Computed values

UMn [#227]
functional: r2SCAN meta-GGA
bulk modulus: 97 GPa

Ru2Zn2B [#63]
functional: r2SCAN meta-GGA
remark: the magnetic order is undecided
largest atomic magnetic moment: 0.24 Bohr magnetons
saturation magnetic polarisation Js: 0.00 T
magnitude of the spin polarization at the Fermi level: 0.00 %
FM stabilisation energy against the most favourable competing order: -1 meV per magnetic atom

Cu2SiSe2S [#44]
functional: r2SCAN+rVV10
cell volume per atom: 19.2 Å3/atom

Ag8MnSn3Te4S8 [#42]
functional: HSE06 hybrid DFT
calculated bandgap: 0.00 eV

Ta8Ru(10-10) slab [#148]
functional: r2SCAN+rVV10
surface energy γ: 2.97 J/m²

MgZn3O4 [Pmn21]
functional: r2SCAN meta-GGA
E_f: -1.95 eV atom⁻¹

Tb2Ni2Sn(010) slab [#71], spin-unpolarized
functional: r2SCAN meta-GGA
surface energy γ: 1.27 J/m²

AgCd2GaTe2S2 [#42]
functional: r2SCAN+rVV10
calculated density: 5.46 g/cm^3
ΔE vs. competing phases: 61 meV/atom
cohesive energy (E_coh): 3.02 eV atom⁻¹

CuZnGaSe3 [#21]
functional: r2SCAN meta-GGA
bulk modulus: 68 GPa

K3BiTe3 [#198]
functional: r2SCAN meta-GGA
E_f: -0.96 eV atom⁻¹

AlGePo [#166]
functional: HSE06 hybrid DFT
calculated bandgap: 0.63 eV

SrFeSbO5 [#2]
functional: r2SCAN meta-GGA
largest atomic magnetic moment: 3.67 Bohr magnetons
saturation magnetic polarisation Js: 0.00 T
FM stabilisation energy against the most favourable competing order: -26.3 meV per magnetic atom